DFT results

N6 Sc5 Y1 (No. 12); DFT-LDA; computed band gap 0.00 eV
Br2 Cl2 Ti1 (No. 3); vdW-DF-cx; computed band gap 1.68 eV